## YSi₃N₅ (P2₁2₁2₁), nitrogen self-interstitial
r²SCAN with HSE06 band edges results
no. of unpaired electrons for defect charge +1: 0.00
no. of unpaired electrons for defect charge 0: 1
no. of unpaired electrons for defect charge -1: 0.00
no. of unpaired electrons for defect charge -3: 0.00

## beryllium cadmium tin phosphide BeCdSn₂P₄ (I4̄), (001) slab, outermost layer a half layer of P, subsurface BeSn, from the bulk band edges
HSE06 results
CBM depth below vacuum: 4.10 eV